ordered MgTe0.5Se0.5 (space group R3m) by r²SCAN+rVV10 -> crystallographic density D_x 3.58 g/cm³, signed distance to the hull of all other phases (positive above) 38 meV per atom, cohesive energy per atom 3.42 eV per atom
Ga4GeSb2Te (space group I-4) by DFT (r2SCAN) -> crystallographic density D_x 5.42 g/cm³, signed distance to the hull of all other phases (positive above) 5 meV per atom, cohesive energy per atom 3.05 eV per atom